Simulation summary

Within r2SCAN+U, Ba2SrMnTc2O9 (space group R-3m) is found to have a magnetic moment of 0.00 Bohr magnetons per atom.
Within DFT (PBE), silver perrhenate scheelite is found to have a magnetic moment of 0.00 Bohr magnetons per atom.
Y2Bi2Te5Se (space group R-3m) was studied in r2SCAN+rVV10, where its magnetic moment equals 0.00 Bohr magnetons per atom.
Ba$_{3}$Fe$_{2}$RuO$_{9}$ (space group P$\bar{3}$m1, trigonal) was studied in DFT (r2SCAN), where its magnetic moment equals 0.27 Bohr magnetons per atom.
Tl$_{2}$Cd$_{2}$Te$_{3}$ (space group Imm2, orthorhombic) was studied in DFT (r2SCAN), where its magnetic moment equals 0.00 Bohr magnetons per atom.
Within DFT (r2SCAN), Rb$_{2}$PdBiAs (space group Ama2, orthorhombic) is found to have a magnetic moment of 0.00 Bohr magnetons per atom.
SrP$_{2}$N$_{4}$ (space group Ama2, orthorhombic) was studied in DFT (r2SCAN), where its magnetic moment equals 0.00 Bohr magnetons per atom.
Rb$_{2}$PuO$_{4}$ (space group I4/mmm, tetragonal) was studied in DFT (r2SCAN), where its magnetic moment equals 0.00 Bohr magnetons per atom.
Mn$_{2}$SnBr$_{6}$ (space group Pnnm, orthorhombic) was studied in r2SCAN+U+rVV10, where its magnetic moment equals 0.00 Bohr magnetons per atom.
stannite ZnAg2GeS4 was studied in DFT (r2SCAN), where its magnetic moment equals 0.00 Bohr magnetons per atom.
PbSnS$_{2}$ (space group Pmc2$_{1}$, orthorhombic) was studied in DFT (r2SCAN), where its magnetic moment equals 0.00 Bohr magnetons per atom.
Within DFT (r2SCAN), Li5Ba2Zr3N7 (space group R3m) is found to have a magnetic moment of 0.00 Bohr magnetons per atom.